Computed values

formula & case & functional & remark & result \\
\hline
clean 4H-SiC (11-20) & C atom (in CH3; bonded to 3 H, and to Si of the surface) of reacted SiMe3(NMe2) (split into C4H12NSi (on C and Si) and CH3 (on Si)), coverage 0.93 per nm² & r2SCAN ΔSCF on r2SCAN+rVV10 geometries & its lab check passed, but had no case like this; other products may be lower & C 1s core ionization energy (relative to the vacuum level of the surface with no adsorbate, calibrated using one experimental peak) 288.80 eV; EB(C 1s) − EB(substrate C 1s) 0.99 eV; C 1s BE shift from the substrate line (initial-state part only) -0.19 eV; final-state (screening) contribution to the C 1s binding energy shift from the substrate line 1.18 eV \\
gas-phase dissociative electron attachment e⁻ + WO2(OtBu)2 → WO2(OtBu) + OtBu⁻ & - & r2SCAN-D4//ωB97X-D3(BJ) & not checked against measurements & reaction threshold energy from thermochemistry at 0 K 3.06 eV \\
perovskite BaTiO3 with 2 La for Ba and 2 Ga for Ti in 8 formula units & one quasi-random cell, stress-free, space group Cm, pseudocubic axes a ≤ b ≤ c & LDA & not checked against measurements; includes local shifts around the defects & mean Ti polar displacement ⟨ua⟩ 0.016 angstrom; mean polar off-centring of titanium along the b axis 0.039 angstrom; c component of the average Ti polar displacement 0.039 angstrom \\
a-InZnO (In:Zn = 1:5) & In atom (bonded to 4 O; 3.23 Å from the defect) at an O vacancy (charge +2; the missing O was bonded to 4 Zn; nearest metals Zn at 2.1 Å, Zn at 2.4 Å, Zn at 2.5 Å, Zn at 3.1 Å and Zn at 3.2 Å) & LAK on r2SCAN geometries & such values missed their lab check, which had only other elements; a learned potential made the glass; includes a lasting rearrangement of the glass; the sign means little, as η is near 1 & ¹¹⁵In NMR quadrupolar coupling parameter C_Q -166 MHz \\
cleavage of the Si–N bond of SiF2-NH in cyclic SiF2NH(SiH2NH), a cluster model for silicon nitride, by aqueous OH⁻ & 3 further explicit waters, etchant at 1 mol/L, associative path & ωB97M-V/SMD//B3LYP-D4 & this method missed its lab check & free energy of the pre-reaction complex with respect to the isolated reactants at 25 °C 36.6 kJ mol⁻¹; free energy of TS1 (Si–O formation with H transfer) relative to the isolated reactants at 25 °C 36.7 kJ mol⁻¹; ΔG(INT) vs. separated reactants (adduct, 25 °C) -52.9 kJ mol⁻¹; ΔG‡ of TS2 (Si–N scission with 2 H transfers, 25 °C) measured from the separated reactants -46.2 kJ mol⁻¹; free energy of the product complex with respect to the isolated reactants at 25 °C -157.9 kJ mol⁻¹ \\
a-In–Ga–Zn–O with cation ratio In:Ga:Zn = 2:1:3 & O atom (bonded to 1 In, 1 Ga and 2 Zn; 2.36 Å from the defect) at an O vacancy holding two H (charge +2; as one H on metal and a hydroxyl; the missing O was bonded to 3 In and 1 Zn; nearest metals In at 2.1 Å, In at 2.1 Å, Zn at 2.5 Å, In at 2.6 Å and Zn at 3.2 Å) & HSE06 on r2SCAN geometries & such values missed their lab check; a learned potential made the glass & oxygen-17 quadrupolar coupling C_Q 2.45 MHz \\
gaseous Ge(OH)3 & name: trihydroxogermanium & G0W0@ωB97X-D3(BJ)//ωB97X-D3(BJ) & not checked against measurements & binding energy of occupied level 1, counted from the highest, with levels of like energy grouped 9.1 eV; binding energy of occupied level 2, counted from the highest, with levels of like energy grouped 11.9 eV; binding energy of occupied level 3, counted from the highest, with levels of like energy grouped 12.2 eV; binding energy of occupied level 4, counted from the highest, with levels of like energy grouped 13.0 eV; binding energy of occupied level 5, counted from the highest, with levels of like energy grouped 13.4 eV; binding energy of occupied level 6, counted from the highest, with levels of like energy grouped 14.1 eV \\
β-Ga2O3 & Ga-site vanadium, on the Ga site with 6 O neighbours at a mean 2.00 Å, net spin 1 μB at charge +1 and 2 μB at charge 0 & r2SCAN + one-dimensional multiphonon theory with HSE06 coupling & the host also self-traps holes; other routes probably dominate; such values missed their lab check badly, and real capture can be far faster & hole capture cross section by direct multiphonon emission at room temperature for the defect in charge state 0 5.5e-21 cm² \\
fluorine-doped anatase TiO2 (I41/amd), 0.781% O-site substitution, 4.6×10²⁰ cm⁻³ & periodic array of neutral dopants, at the undoped r2SCAN lattice, no spin-orbit coupling & r²SCAN & not checked against measurements & electron–dopant scattering potential (rms matrix element × cell volume) for states 0.66 Å⁻¹ apart and 0.12 eV from the band edge 6 eV Å³ \\
interstitial O near the interfaces of the HfO2/SiO2 stack on Si(110) & 1.6 Å into the amorphous HfO2 from interface 3, the second interface of SiO2 with HfO2, bonded to 2 Hf + 1 O at charge 0, bonded to 3 Hf at charge -2 & HSE06 & one site in one model; one charge is only metastable; the defect moves or rebonds away from this site; this method missed its lab check & E(0/-2) − EV, with EV of Si -0.51 eV; EC − Et (0/-2, Si) 1.64 eV; (0/-2) charge transition level above the VBM of amorphous HfO2 2.12 eV; E_CBM(a-HfO2) − ε(0/-2) 3.43 eV; (0/-2) charge transition level above the VBM of amorphous SiO2 2.73 eV; E_CBM(a-SiO2) − ε(0/-2) 4.74 eV \\
an antiparallel bilayer of GaSe-type AlSe on SnS2 in AbC CbbC stacking & sites lettered from the bottom, anions in capitals, strained to a common lattice & optB86b-vdW & not checked against measurements & electrostatic potential jump from the vacuum below to the vacuum above 43.9 mV \\
MoS2 & recoiling Mo atom, 2H polytype, bonded to 6 S, 150-atom cell at 0 K, at r2SCAN+rVV10's lattice, kicked about 3° off [-1010], 38° from pointing at a bonded neighbour, on a line that passes 1.5 Å from the S atom 1.9 Å ahead & r2SCAN molecular dynamics & not checked against measurements; may depend on what counts as a vacant site & displacement threshold energy Ed for creating a Frenkel pair of any atom 49.1 eV \\
t-ZrO2:Ho (P42/nmc) with 12.5% Ho on the cation sublattice and 3.12% charge-compensating V_O on the O sublattice & stress-free, one quasi-random Zr28Ho4O62 cell & LDA & not checked against measurements & shortest pseudocubic lattice parameter 5.066 angstrom; middle pseudocubic lattice parameter 5.070 angstrom; longest pseudocubic lattice parameter 5.087 angstrom \\
gas-phase dissociative electron attachment e⁻ + CoH(iPr-amd) → Co(iPr-amd) + H⁻ & iPr-amd: N,N'-diisopropylacetamidinato & B2GP-PLYP-D3(BJ)//ωB97X-D3(BJ) & not checked against measurements; spin-contaminated; an electronic state is unsure & reaction threshold energy from thermochemistry at 0 K 2.91 eV \\
α-quartz GeO2 & F_O–Si_Ge center, charge 0, spin 1/2, about C1 symmetry, nucleus: O with 2 Ge at 1.73 to 1.78 Å, 1.78 Å from the atom with the most spin & HSE06 & this charge is never the stable one & isotropic hyperfine parameter a for ¹⁷O -90.3 MHz; anisotropic ¹⁷O hyperfine coupling constant b (A∥ = a + 2b) -14.9 MHz; e²qQ/h for ¹⁷O -7.43 MHz; EFG asymmetry parameter η 0.48; atomic spin population (Voronoi partitioning) 0.091 electrons; s-projected spin magnetization within the atom's PAW sphere 0.010 electrons \\
hydroxylated bixbyite Y2O3(111) surface with 3.1 bridging OH groups per nm² & Cl atom (bonded to 3 Y of the surface) of reacted SiMe3Cl (split into C3H9Si (on O) and Cl (on Y)), coverage 0.52 per nm² & r2SCAN ΔSCF on r2SCAN+rVV10 geometries & not checked against measurements; other products may be lower & Cl 2p3/2 XPS chemical shift from Cl bound to Si in gas-phase chlorotrimethylsilane (TMSCl) -3.04 eV; initial-state part of the Cl 2p3/2 shift (relative to Cl bonded to Si in gaseous SiMe3Cl) -1.57 eV; final-state (screening) part of the Cl 2p3/2 shift (relative to Cl bonded to Si in gaseous SiMe3Cl) -1.47 eV \\
Cl grain boundary diffusion along the Σ9 (221)[1-10] symmetric tilt boundary in fcc Rh & - & RPBE & the same calculation in r2SCAN missed its lab check & E(substitutional Cl) − E(most stable Cl state there) 0.00 eV; energy difference between the substitutional Cl–vacancy pair on Rh sites and the most stable state of Cl there 0.39 eV; relative energy of the Cl interstitial or interstitialcy, referenced to the most stable Cl state there 0.66 eV \\
As2Se3 in non-crystalline form & one NO molecule, at one cell's lowest site, centred 2.9 Å from the nearest atom of the undisturbed glass, closest contact N to Se 2.86 Å, at rest & r2SCAN+rVV10 & a learned potential made the glass; the search can miss sites where the gas takes an electron or reacts & net molecular charge (Bader) -0.16 e; guest-to-free-molecule spin moment ratio 0.96; bond length of the molecule 1.177 angstrom; greatest distance moved by any atom of the glass 0.46 angstrom; strain energy stored in the glass 0.05 eV \\
Si vacancy defect near the (001) Si/Si2N2O interface & 2.3 Å into the Si from interface 1, at a site bonded to 4 Si, Fermi level at the VBM of Si, against Si & HISS & one site in one model; a nearby site is lower; a lower state of another sort isn't counted; not converged with the cell's size; not checked against measurements & formation energy of the defect with charge q = -2 6.82 eV \\
formation of TiF3(OP(O)(OH)2) and Ti(OH)3(NH2) from H3PO4 and Ti(OH)3(NHTiF3) in water & undissociated molecules at 1 mol/L in pure water, no explicit solvent & ωB97M-V/SMD//B3LYP-D4 & checked against only a few measurements & G(products) − G(reactants) at 25 °C -72.9 kJ mol⁻¹; electronic energy of reaction -84.8 kJ mol⁻¹ \\
free-standing (001) slab of tetragonal (P42/nmc) HfO2 with 6 cation layers & indexed on a 3.6 × 3.6 × 5.2 Å cell, with 1 × (O replaced by 2 F) on each face per 25 Å² cell & one-shot HSE06 on r2SCAN+rVV10 orbitals and geometries & not checked against measurements; the film left that phase as it relaxed, and what it became depends on the search; the bare film is only metastable & reaction energy ΔEr of the pristine film with HF, releasing H2O, per O replaced by 2 F (negative if favourable) -2.889 eV \\
Be-substituted polar orthorhombic HfO2 with Be on 3.12% of cation sites and 1.56% of the O sites vacant to compensate it & (001) film at 0% biaxial strain, one quasi-random Hf31BeO63 cell, uniform polarization reversal with oxygen crossing the cation planes, through Pbcm & HSE06 on r2SCAN+rVV10 geometries & - & calculated band gap (at the transition state) 4.89 eV \\
hydroxylated anatase TiO2(001), with 4.7 terminal OH per nm² & F atom (bonded to Cl, and to Ti of the surface) of intact adsorbed ClF3, coverage 0.78 per nm² & r2SCAN on r2SCAN+rVV10 geometries & the real surface's full reconstruction is left out; partly dissociated, with a bond stretched by over 18%; less sure, as electrons probably drifted into a level that the hole pulls down & Bader atomic charge q(F) in the core-hole final state, hole charge counted 0.04 e; extra electrons in the adsorbate's Bader volumes with the core hole relative to the ground state (overestimate of charge transfer) 0.46 \\
ligand-exchange pathway from Rh(CH2CHCH2)(CO)2 + SiCl(CH3)3 to RhCl(CO)2 + Si(CH2CHCH2)(CH3)3 in the gas phase & - & transition-state theory with Eckart tunneling on PBE0-D3(BJ)//ωB97X-D3(BJ) & not checked against measurements & log10(k∞/cm³ molecule⁻¹ s⁻¹) at 100 °C -32.1; log10(k∞/cm³ molecule⁻¹ s⁻¹) at 200 °C -28.7; log10(k∞/cm³ molecule⁻¹ s⁻¹) at 300 °C -26.5; log10(k∞/cm³ molecule⁻¹ s⁻¹) at 400 °C -25.0 \\